DFT results

* GaN, Fe dopant on a Ga site adjacent to a Ca dopant on a Ga site (FeGa–CaGa), charge +1, spin 5/2, about Cs symmetry, nucleus: Ga with 4 N at 1.93 to 1.96 Å, 3.21 Å from the atom with the most spin, mean of 2 alike: r2SCAN on HSE06 geometries (remark: the ground state is unsure; the isotropic part lacks core polarization; in a test radical the isotropic part was over 25% off the all-electron value) isotropic hf interaction constant a of ⁶⁹Ga 8.62 MHz, Ga-69 dipolar hyperfine constant A_dip (A∥ = A_iso + 2A_dip) 1.27 MHz
* GaAs, interstitial W atom (Wᵢ), charge +2, spin 1, about C3v symmetry, nucleus: Ga with 4 As at 2.44 to 2.48 Å, 4.72 Å from the atom with the most spin, mean of 6 alike: PBEsol on HSE06 geometries (remark: the isotropic part lacks core polarization) isotropic hf interaction constant a of ⁶⁹Ga 10.6 MHz, Ga-69 dipolar hyperfine constant A_dip (A∥ = A_iso + 2A_dip) 0.82 MHz
* monoclinic Ga₂O₃, Zn dopant on a Ga site adjacent to a Sn dopant on a Ga site (ZnGa–SnGa), charge +1, spin 1/2, on the Ga site with 4 O at a mean 1.84 Å and the Ga site with 6 O at a mean 2.00 Å, about Cs symmetry, nucleus: Ga with 4 O at 1.83 to 1.87 Å, 4.44 Å from the atom with the most spin, mean of 2 alike: HSE06 (remark: the isotropic part lacks core polarization) isotropic hf interaction constant a of ⁶⁹Ga -3.33 MHz, Ga-69 dipolar hyperfine constant A_dip (A∥ = A_iso + 2A_dip) 0.76 MHz